First-principles data

crystal & symmetry & functional & result \\
\hline
EuIn2As2 & P6_3/mmc & r2SCAN+rVV10 & mean Bader charge (Eu) 1.35 e; mean Bader charge (In) 0.57 e; mean Bader charge (As) -1.24 e \\
C6H8Na2O11S2 & P-1 & r2SCAN+rVV10 & mean Bader charge (Na) 0.90 e; mean Bader charge (H) 0.57 e; mean Bader charge (C) 0.26 e; mean Bader charge (O) -1.34 e; mean Bader charge (S) 3.41 e \\
Cs3K3CaBr8 & R-3m & r2SCAN+rVV10 & mean Bader charge (Cs) 0.84 e; mean Bader charge (K) 0.85 e; mean Bader charge (Ca) 1.57 e; mean Bader charge (Br) -0.83 e \\
Ni5CuGe3 & P6_3/mcm & r²SCAN & mean Bader charge (Ni) -0.09 e; mean Bader charge (Cu) 0.10 e; mean Bader charge (Ge) 0.12 e \\
Zn8GaAl6 & P-3 & r²SCAN & mean Bader charge (Zn) -0.43 e; mean Bader charge (Ga) -0.16 e; mean Bader charge (Al) 0.60 e \\
Na2Hf(OH)6 & R-3 & r2SCAN+rVV10 & mean Bader charge (Na) 0.88 e; mean Bader charge (Hf) 2.77 e; mean Bader charge (O) -1.34 e; mean Bader charge (H) 0.58 e \\
VFeCoGe & F-43m & r²SCAN & mean Bader charge (V) 1.02 e; mean Bader charge (Fe) -0.33 e; mean Bader charge (Co) -0.35 e; mean Bader charge (Ge) -0.34 e \\
V6PtSb & Pm-3 & r²SCAN & mean Bader charge (V) 0.61 e; mean Bader charge (Pt) -2.26 e; mean Bader charge (Sb) -1.42 e \\